Calculated properties

GaAlAsP [Pmm2, No. 25] | PBE | hole effective mass (harmonic mean over directions): 0.210 m_e
K6RhCrF12 (potassium rhodium chromium fluoride) [R-3m, No. 166] | PBE | max. atomic spin moment m_s: 2.807 μ_B